DFT results

| Crystal | Symmetry | System | Theory | Remark | Result | lab value |
|---|---|---|---|---|---|---|
| CuIn<sub>3</sub>Sb<sub>2</sub>Te<sub>2</sub> (001) surface | P-4m2, #115 | - | r²SCAN+rVV10 | - | electron affinity (semilocal DFT) 4.57 eV; IE (semilocal DFT) 4.85 eV | - |
| Ca<sub>2</sub>TiO<sub>4</sub> | I4/mmm, #139 | - | r²SCAN | - | theoretical density 3.69 g/cm³; energy above the convex hull of competing phases 44 meV per atom; cohesive energy per atom 6.22 eV per atom | - |
| ScMn<sub>2</sub>Al<sub>5</sub> | I4/mmm, #139 | - | r²SCAN | - | maximum on-site magnetic moment 3.09 Bohr magnetons; spontaneous magnetization 0.00 T; absolute value of the spin polarization at E<sub>F</sub> 0.00 %; lowest energy among non-FM spin configurations, referenced to FM -12 meV per magnetic atom | - |
| Y<sub>4</sub>N<sub>3</sub> (01-15) surface | R-3m, #166 | - | r²SCAN | - | surface energy 1.25 J/m2 | - |
| C<sub>6</sub>O<sub>3</sub>N<sub>6</sub> | P2<sub>1</sub>/c, #14 | - | r²SCAN+rVV10 | - | theoretical density 1.84 g/cm³; energy above the convex hull of competing phases 765 meV per atom; cohesive energy per atom 5.24 eV per atom | - |
| cubic Laves phase HfCr<sub>2</sub> | - | - | PBEsol | - | shear elastic modulus 72 GPa; E-modulus 193 GPa | - |
| FeCoSn<sub>2</sub> | P2/m, #10 | - | r²SCAN | - | formation energy E<sub>f</sub> of the most favorable swap defect between two different elements 0.12 eV | - |
| TmNiC<sub>2</sub> | Amm2, #38 | - | r²SCAN | - | shear elastic modulus 110 GPa; E-modulus 274 GPa | - |
| Zr3Al2 | P42/mnm | - | r²SCAN | the magnetic order is undecided | total magnetic moment per atom 0.05 μB/atom | - |
| Cs<sub>2</sub>CaH<sub>4</sub> | I4/mmm, #139 | gap: HSE06 | the Bethe-Salpeter equation (on r²SCAN's bands) | - | BSE binding energy of the lowest singlet exciton 0.860 eV; energy separation from S<sub>1</sub> to the first bright excitonic state 0.000 meV; E(first non-dark singlet) − E(S<sub>1</sub>) 0.000 meV; total oscillator strength of the lowest bright exciton 2.83 per nm³; oscillator strength f of the lowest-energy bright exciton, maximized over light polarization 4.2 per nm³; singlet–triplet exchange splitting of the lowest exciton 320.1 meV | - |
| pyrochlore Y<sub>2</sub>Ti<sub>2</sub>O<sub>7</sub> | Fd-3m, #227 | - | PBEsol | - | theoretical density 5.05 g/cm³; energy above the convex hull of competing phases 17 meV per atom | density 5030 kg/m³ |
| CdSnBi2 | I-42d | - | r²SCAN | - | formation energy per atom 0.04 eV per atom | - |